Computed values

Calculations on Co3(SeO3)3·H2O [P-1, triclinic] with r2SCAN+U yield a Pugh's ratio B/G of 1.80, a longitudinal wave velocity of 4.15 km s⁻¹, a speed of sound (transverse waves) of 2.34 km s⁻¹, a mean sound velocity v_m of 2.60 km s⁻¹, a Debye temperature of 331 K and a minimum lattice thermal conductivity of 0.90 W/mK.
With r²SCAN, we obtain for CsTh2(PO4)3 [C2/c] a Pugh's ratio B/G of 2.09, a longitudinal wave velocity of 5.25 km s⁻¹, a speed of sound (transverse waves) of 2.84 km s⁻¹, a mean sound velocity v_m of 3.16 km s⁻¹, a Debye temperature of 392 K and a minimum lattice thermal conductivity of 1.0 W/mK.
Calculations on LaTiNbIr2 [I-4m2, tetragonal] with r²SCAN (remark: metallic, and in good metals electrons carry most of the heat) yield a Pugh's ratio B/G of 3.25, a longitudinal wave velocity of 4.48 km s⁻¹, a speed of sound (transverse waves) of 2.09 km s⁻¹, a mean sound velocity v_m of 2.35 km s⁻¹, a Debye temperature of 255 K and a minimum lattice thermal conductivity of 0.64 W/mK.
Calculations on SrBiCuSe3 [P21/m, monoclinic] with r2SCAN+rVV10 yield a Pugh's ratio B/G of 1.93, a longitudinal wave velocity of 3.60 km s⁻¹, a speed of sound (transverse waves) of 2.00 km s⁻¹, a mean sound velocity v_m of 2.22 km s⁻¹, a Debye temperature of 223 K and a minimum lattice thermal conductivity of 0.48 W/mK.
With r²SCAN, we obtain for VFePt2 [P4/mmm, tetragonal] (remark: metallic, and in good metals electrons carry most of the heat) a Pugh's ratio B/G of 1.77, a longitudinal wave velocity of 5.06 km s⁻¹, a speed of sound (transverse waves) of 2.87 km s⁻¹, a mean sound velocity v_m of 3.19 km s⁻¹, a Debye temperature of 393 K and a minimum lattice thermal conductivity of 1.0 W/mK.
Calculations on NbIr2Zn [I4/mmm, tetragonal] with r²SCAN (remark: metallic, and in good metals electrons carry most of the heat) yield a Pugh's ratio B/G of 2.58, a longitudinal wave velocity of 5.11 km s⁻¹, a speed of sound (transverse waves) of 2.59 km s⁻¹, a mean sound velocity v_m of 2.90 km s⁻¹, a Debye temperature of 351 K and a minimum lattice thermal conductivity of 0.95 W/mK.
Calculations on HoRu2Si2 [I4/mmm] with r²SCAN (remark: metallic, and in good metals electrons carry most of the heat) yield a Pugh's ratio B/G of 1.91, a longitudinal wave velocity of 5.72 km s⁻¹, a speed of sound (transverse waves) of 3.18 km s⁻¹, a mean sound velocity v_m of 3.54 km s⁻¹, a Debye temperature of 415 K and a minimum lattice thermal conductivity of 1.0 W/mK.
With r2SCAN+U, we obtain for MnGa2TeO8 [Cmmm] a Pugh's ratio B/G of 1.83, a longitudinal wave velocity of 7.57 km s⁻¹, a speed of sound (transverse waves) of 4.26 km s⁻¹, a mean sound velocity v_m of 4.74 km s⁻¹, a Debye temperature of 650 K and a minimum lattice thermal conductivity of 1.9 W/mK.